Task: estimate the HISS+SOC result for the (100) monoclinic ordered Rb0.5K0.5BiO2 surface (space group C2) (13.1 Å film).
Answer: ionization energy 5.96 eV

Task: estimate the GGA-PBEsol result for the (010) triclinic BaSiTe3 surface (space group P-1) (7.7 Å film).
Answer: ionization energy 5.06 eV

Q: What does MS0 give for the (001) surface of ScMoO4F (space group C2/m) (14.8 Å film)?
A: The ionization energy is 9.21 eV.

Task: estimate the r²SCAN result for the (010) monoclinic BaAuBiSe3 surface (space group P2_1/m) (4.2 Å film) (remark: doubtful: the cells may differ in a second way, such as a distortion that only some of them made, so their differences needn't come from the stated change).
Answer: ionization energy 4.87 eV